Computed values

DD-PBE0 on HSE06 geometries run on monoclinic HfO2 (P21/c), Lu on Hf's site next to Sn on Hf's site, charge +1, spin 1, about C1 symmetry, nucleus: Hf with 7 O at 2.01 to 2.34 Å, 3.77 Å from the atom with the most spin (remark: the isotropic part lacks core polarization) finished: A_iso(¹⁷⁷Hf) = -12.5 MHz, dipolar ¹⁷⁷Hf hyperfine coupling constant T (A∥ = a_iso + 2T) = 0.55 MHz